DFT results

* Q³ α-cristobalite SiO2(101) surface (4.9 SiOH nm⁻²), band of the bend of OH bonded to Si (mixed with the Si-O stretch of OH bonded to Si; motion of the slab's own bonds; 2 modes per cell) at the reacting site before the step Mo(CO)6 → Mo(CO)5* + CO, 1.6 nm² cell: r2SCAN+rVV10 (remark: such values missed their lab check in r2SCAN+rVV10) intensity-weighted harmonic frequency ΣI_iω_i/ΣI_i 982 cm-1